Simulation summary

TiAl (P4/mmm), V_Ti–Ar complex, Ar adjacent to 4 Ti and 8 Al
functional: PBEsol on rescaled r2SCAN geometries
remark: not checked against measurements; run without spin, though r2SCAN would give the crystal moments
interstitial Ar–vacancy binding energy without zero-point correction (positive = attractive): 3.88 eV
Eb(Ar–vacancy) for interstitial Ar (positive = bound, incl. r²SCAN ZPE): 3.90 eV

rock salt MgO, Pt-on-Mg substitution (Pt_Mg), total spin moment of 2 μB in the 0 charge state and 1 μB in the -1 charge state
functional: HSE
transition level ε(0/-) measured from the VBM: 4.80 eV
transition level ε(0/-) measured down from the CBM: 1.74 eV

Si(111), with one H on each top Si atom, after 5.2 exchanges per nm² of H for Br, one impact of a neutral 25 eV Ar atom, incident along the normal, on a line that passes 0.73 Å from Br 2.2 Å above the top and 0.72 Å from Si at the top, slab at 0 K
functional: r2SCAN molecular dynamics
remark: one trajectory, not a mean
final kinetic energy Ek of the atoms left behind after a 490 fs simulation: 3.52 eV
change in potential energy ΔU at the end of the trajectory, t = 490 fs: 9.23 eV
time-integrated power lost through damping to the surrounding solid at the end of the 490 fs trajectory: 5.93 eV

PtAl2 (Fm-3m), CaF2-type, uniaxial tensile stress along [100] superimposed on a fixed hydrostatic pressure of 8 GPa, other stresses relaxed, stress and strain measured from the pressurized state
functional: GGA-PBEsol
remark: past the first instability in r2SCAN
true tensile stress at 40% strain: 38.7 GPa
true tensile stress at 42.5% strain: 40.6 GPa
true tensile stress at 45% strain: 42.3 GPa
true tensile stress at 47.5% strain: 43.6 GPa
true tensile stress at 50% strain: 44.7 GPa
true tensile stress at 52.5% strain: 45.6 GPa

hydroxylated monoclinic HfO2 (-111) facet with 2.3 terminal OH and 2.3 μ-OH groups per nm², O atom (in C5O5W; bonded to C, and to Hf of the surface; one of 2 alike) of the adsorbed product of the step W(CO)6 → W(CO)5* + CO, coverage 0.76 × 10¹⁴ cm⁻²
functional: PBEsol ΔSCF on r2SCAN+rVV10 geometries
remark: its lab check passed, but had no case like this; the product may have lower forms
O 1s core-level binding energy (CLBE, from the surface's pre-adsorption vacuum level, aligned to one measured peak): 538.28 eV
XPS chemical shift of O 1s from the substrate component: 2.93 eV

AlN (P63mc) with Se on 2.78% of the N sites (1.3×10²¹ cm⁻³), periodic array of neutral dopants, at the undoped r2SCAN lattice, site symmetry m, no spin-orbit coupling
functional: HSE06 on r2SCAN geometries
remark: not checked against measurements
ΔE_VBM (doped minus undoped, host cores aligned): 0.050 eV
Bloch character retained by the valence band edge: 86 %
VBM weight on Se: 10 %
valence band edge spin splitting (minority minus majority): 0.013 eV
change in CBM energy due to doping, with the host atom cores as reference: -0.004 eV
CBM spectral weight: 74 %

hexafluorobutadiene adsorbed on bare Ta(110), coverage 0.81 per nm², reacted: split into 4 × F (on Ta) and C4F2 (on Ta), 4 C-F bonds opened
functional: r2SCAN+rVV10
remark: this method missed its lab check; other products may be lower
reactive adsorption energy from the gas (negative if exothermic): -15.91 eV

polar orthorhombic Hf0.5Zr0.5O2 (space group Pca2_1) with 6.25% of the cations replaced by Ga and 6.25% by P, fully relaxed, one Hf14Zr14Ga2P2O64 special quasirandom structure (SQS), single-domain, x_1 along the long axis and x_3 along P, with P referenced to fluorite
functional: LDA
remark: not checked against measurements
stiffness coefficient C11: 329 GPa
stiffness coefficient C22: 336 GPa
stiffness coefficient C33: 343 GPa
stiffness coefficient C23: 137 GPa
stiffness coefficient C13: 124 GPa
stiffness coefficient C12: 133 GPa

3C-SiC (F-43m), K on Si's site, charge +1, 2 unpaired electrons
functional: PBEsol (partly with r2SCAN force constants) + T-matrix
remark: not checked against measurements; the defect's scattering is probably a little low; a charged defect's resonance can depend on the cell's size; leaves out scattering by the defect's spin or reorientation
lowest phonon resonance frequency (sharp or broad resonance) in the scattering phase shifts: 3.2 THz

a-Ga-Zn-O (cation ratio Ga:Zn = 1:1), Ga atom (bonded to 5 O at 1.81 to 2.03 Å), defect-free quenched configuration #3
functional: r²SCAN
remark: such values missed their lab check; a learned potential made the glass
C_Q(⁷¹Ga): -17.9 MHz
quadrupolar asymmetry parameter ηQ: 0.32

amorphous Hf2Si2O5N2, reaction Hf-O + HCl → Hf-Cl + H-O of one molecule with one Hf-O bond, at one 2.02 Å bond picked for a low transition state, with the attacked Hf bonded to 3 O and 2 N, and the leaving O to 1 Si and 1 Hf at an angle of 104° to the bond
functional: r2SCAN+rVV10
remark: a learned potential made the glass; the attacked bond doesn't fully break
ΔZPE‡ relative to the separated gas molecule and glass host: 0.03 eV
zero-point energy correction to the reaction energy (relative to the free gas and the empty glass): 0.13 eV

isolated W adatom on Cu(111) with 25% Co in the top layer
functional: GGA-PBEsol
remark: the added element's arrangement is assumed
shortest distance to an Cu atom at the transition state of the lowest-barrier hop: 2.25 Å
height above the topmost atom of the clean surface at the saddle point of the lowest-barrier hop: 1.32 Å
q_Bader at the saddle point of the easiest hop: 0.44 e
absolute Hirshfeld spin moment of the adatom at the saddle point of the easiest hop: 0.67 Bohr magnetons

a-In-Zn-O (cation ratio In:Zn = 1:1), O atom (of those within 4 Å) whose 1s level changes most at an O vacancy (charge +2)
functional: r2SCAN with a full core hole
remark: such values missed their lab check; a learned potential made the glass; some sites aren't minima in HSE06; some sites include a lasting rearrangement of the glass
ΔE_onset (O K-edge XAS, same atom with defect minus without, max over 32 sites): 0.66 eV
1σ scatter of the energy shift of the O K-edge XAS onset over 32 sites: 0.40 eV
avg. O K-edge XAS ΔE_onset (9 sites bonded to 2 In + 2 Zn, ref. same atom without defect): -0.20 eV
shift of the O K-edge absorption onset relative to the same atom without the defect, mean over the 4 sites bonded to 3 In: -0.12 eV
avg. O K-edge XAS ΔE_onset (8 sites bonded to 3 In + 1 Zn, ref. same atom without defect): -0.13 eV
avg. O K-edge XAS ΔE_onset (6 sites bonded to 1 In + 3 Zn, ref. same atom without defect): -0.11 eV

zinc blende Si0.5Ge0.5 (F-43m), vacancy–B complex (V_Si–B_Si), ordered-alloy cell, N↑ − N↓ equivalent to 2 μB with defect charge -1 and 1 μB with defect charge -2
functional: DD-r2SCAN
remark: the spin is unsure; the pair isn't bound at some charges; such values missed their lab check
vertical photoluminescence energy for electron capture at charge -1: 0.20 eV
optical ionization energy (vertical) for electron detrapping from charge -2: 0.47 eV
photon energy of vertical emission on hole capture at charge -2, if radiative: 0.63 eV
optical ionization energy (vertical) for hole detrapping from charge -1: 0.90 eV

single B atom inserted into amorphous WSi2, in one cell, at the most stable site, with nearby atoms Si 2.20, W 2.23, Si 2.37, Si 2.37, W 2.39, W 2.41, W 2.45 Å away, without zero-point energy
functional: PBEsol on rescaled r2SCAN geometries
remark: not checked against measurements; the glass itself settled at a site, which makes this unsure; a site's energy may be too low, if the glass itself settled; a most stable site has a host atom moved to another place, and a lower one may have been missed; a learned potential made the glass
solution energy per atom at the lowest-energy site, referenced to α-rhombohedral B: -0.34 eV

slab of Ge(110) whose top-layer atoms are each capped with one H, etch step (*Ge)(*GeH)GeBr2 → the surface without it + GeBr2(g) (GeBr2 leaving; once the site has reacted with 1 HBr), 1.36 nm² surface cell
functional: r2SCAN+rVV10
remark: this method missed its lab check on barriers
reaction barrier: 0.97 eV
reverse activation energy relative to the adsorbed products: 0.92 eV
overall barrier height (greatest energy of any state above any preceding one, desorption steps included): 0.97 eV